{"formula": "Ta₆Fe₇ mu phase", "xc": "r2SCAN", "mean atoms-in-molecules (AIM) charge on Ta [e]": 0.57, "mean atoms-in-molecules (AIM) charge on Fe [e]": -0.49}